formula & symmetry & case & theory & remark & result \\
\hline
ZrSnS$_4$ & P2$_1$ & vanadium dopant on a Zr site, on 1 of 4 sublattice sites & DFT-LDA & - & net spin moment of the cell 0.999 μB; largest spin moment on one atom 0.800 μB \\
KLaIn2Cl6 & R3 & neutral Cl vacancy (site 2 of 2), 30-atom cell & DFT (PBEsol) & - & net spin moment of the cell 1 μB; largest spin moment on one atom 0.158 μB \\
thortveitite-type Sc$_2$Si$_2$O$_7$ & - & point defect Bi$_\text{Si}$, on 1 of 8 sublattice sites & TM & - & net spin moment of the cell 1 μB; largest spin moment on one atom 0.305 μB \\
GaAl2Te3 & C2/m & Cd substituting for Al (next to 1 Al and 3 Te), 1 in 12 & rev-vdW-DF2 & doubtful: the moment doesn't fit the electron count, so bands are partly filled on this k-mesh & net spin moment of the cell 0.720 μB; largest spin moment on one atom 0.056 μB \\
Hf3ZrS3Se5 & P1 & Br substituting for Se (site 1 of 5), 1 in 10 & r2SCAN meta-GGA & doubtful & net spin moment of the cell 0.290 μB; largest spin moment on one atom 0.071 μB \\
4H-Ag & P63/mmc & Ru substituting for Ag (site 1 of 2), 1 in 36 & r2SCAN meta-GGA & doubtful & net spin moment of the cell 1.839 μB; largest spin moment on one atom 1.740 μB \\
ordered In$_{0.6}$Al$_{0.4}$N & I$\bar{4}$m2 & point defect Vac$_\text{Al}^{0}$, periodic cell with 50 atoms & DFT-LDA & - & net spin moment of the cell 3 μB; largest spin moment on one atom 0.640 μB \\
Rb2PdCl3I & Amm2 & neutral Rb vacancy, 28-atom cell & DFT (PBEsol) & - & net spin moment of the cell 1 μB; largest spin moment on one atom 0.194 μB \\
ordered Hf$_{0.5}$Ti$_{0.5}$Se$_2$ & Imma & point defect Se$_\text{i}^{0}$, periodic cell with 24 atoms & r2SCAN meta-GGA & doubtful: the moment doesn't fit the electron count, so bands are partly filled on this k-mesh & net spin moment of the cell 1.889 μB; largest spin moment on one atom 0.514 μB \\
Ca$_2$LaFeO$_6$ & R$\bar{3}$ & point defect Co$_\text{Fe}$, on 1 of 4 sublattice sites & PBEsol+U & not the ground state & net spin moment of the cell 11 μB; largest spin moment on one atom 2.852 μB \\
ZnGeO$_3$ ilmenite & - & point defect Au$_\text{Ge}$, on 1 of 8 sublattice sites & r2SCAN+rVV10 & - & net spin moment of the cell 1 μB; largest spin moment on one atom 0.370 μB \\
Mg$_2$TeO$_5$ & C2/c & point defect Sb$_\text{Mg}$, on 1 of 12 sublattice sites & HLE16 & - & net spin moment of the cell 0.999 μB; largest spin moment on one atom 0.214 μB \\
Ag$_2$CdSiS$_3$Se & Cm & point defect Sb$_\text{Se}$, on 1 of 4 sublattice sites & r2SCAN+rVV10 & - & net spin moment of the cell 1 μB; largest spin moment on one atom 0.248 μB \\
MgIn$_2$Se$_4$ & Fd$\bar{3}$m & point defect Sb$_\text{Se}$, doped with 3.12% antimony & r2SCAN meta-GGA & - & net spin moment of the cell 1 μB; largest spin moment on one atom 0.306 μB \\
CaMgVO4F & C2/c & Ag substituting for Ca, 1 in 4 & PBEsol+U & - & net spin moment of the cell 0.999 μB; largest spin moment on one atom 0.433 μB \\
ZrMo$_2$O$_8$ & P$\bar{3}$m1 & point defect Cu$_\text{Mo}$, doped with 16.7% copper & rev-vdW-DF2 & doubtful: it relaxed to a cell whose proportions differ from the given one's by over 8% & net spin moment of the cell 1 μB; largest spin moment on one atom 0.338 μB \\
TiPdPb & F$\bar{4}$3m & point defect Pb$_\text{Pd}^{0}$, periodic cell with 24 atoms & mTASK & doubtful: the moment doesn't fit the electron count, so bands are partly filled on this k-mesh & net spin moment of the cell 0.955 μB; largest spin moment on one atom 0.151 μB \\
Sr$_2$AlNbO$_6$ & Fm$\bar{3}$m & point defect Co$_\text{Nb}$, on 1 of 4 sublattice sites & DFT (PBEsol) & - & net spin moment of the cell 2 μB; largest spin moment on one atom 1.247 μB \\
InAgGeS4 & I-4, tetragonal & Pb_In, 1 out of 5 & DFT-LDA & - & net spin moment of the cell 0.924 μB; largest spin moment on one atom 0.171 μB \\
Ca2SiS4 & Fddd & Y substituting for Ca, 1 in 8 & DFT (PBEsol) & doubtful & net spin moment of the cell 0.232 μB; largest spin moment on one atom 0.043 μB \\
Ga2Al5N7 & Imm2 & O substituting for N (site 2 of 4), 7.14% O & mBJ & - & net spin moment of the cell 1 μB; largest spin moment on one atom 0.038 μB \\
SnTeS$_4$ & Pmn2$_1$ & point defect Ga$_\text{Te}$, on 1 of 4 sublattice sites & SCAN+rVV10 & doubtful: the cell isn't fully relaxed & net spin moment of the cell 0.532 μB; largest spin moment on one atom 0.048 μB \\
orthorhombic MgGeN2 & Pna21 & Ta substituting for Ge, 1 in 8 & PBEsol+SOC & - & net spin moment of the cell 0.907 μB; largest spin moment on one atom 0.446 μB; largest orbital moment on one atom, in size 0.073 μB \\
CdCN$_2$ & R$\bar{3}$m & point defect Fe$_\text{Cd}$, on 1 of 13 sublattice sites & DFT (PBEsol) & - & net spin moment of the cell 4 μB; largest spin moment on one atom 3.412 μB \\
Ca4Al6O13 & I-43m & As substituting for O (3-fold site), 1 in 26 & r2SCAN+D3(BJ)-ATM & - & net spin moment of the cell 1 μB; largest spin moment on one atom 0.409 μB \\
wurtzite ZnS & - & point defect Zr$_\text{Zn}$, on 1 of 18 sublattice sites & r2SCAN meta-GGA & - & net spin moment of the cell 2 μB; largest spin moment on one atom 1.024 μB \\
cubic CaSiO$_3$ perovskite & - & point defect Pd$_\text{Ca}$, doped with 25% palladium & revTPSS & - & net spin moment of the cell 2 μB; largest spin moment on one atom 1.261 μB \\
CsLaPbF6 & P3 & neutral F vacancy (8-fold site), 27-atom cell & r2SCAN meta-GGA & - & net spin moment of the cell 1 μB; largest spin moment on one atom 0.119 μB \\
ScAlNb$_2$O$_8$ & Cm & point defect Vac$_\text{O}^{0}$ (site 3 of 8), periodic cell with 36 atoms & DFT-LDA & - & net spin moment of the cell 1.988 μB; largest spin moment on one atom 1.139 μB \\
Cs$_4$HF$_3$ & Pm$\bar{3}$m & point defect O$_\text{F}$, on 1 of 12 sublattice sites & r2SCAN+D4 & - & net spin moment of the cell 1 μB; largest spin moment on one atom 0.953 μB \\
GaAl$_4$B$_3$N$_8$ & Cm & point defect Vac$_\text{Al}^{0}$ (site 4 of 4), periodic cell with 32 atoms & r2SCAN meta-GGA & - & net spin moment of the cell 3 μB; largest spin moment on one atom 0.591 μB \\
WO3 & P4/nmm & Fe substituting for W, 25% Fe & r2SCAN meta-GGA & - & net spin moment of the cell 4 μB; largest spin moment on one atom 1.967 μB \\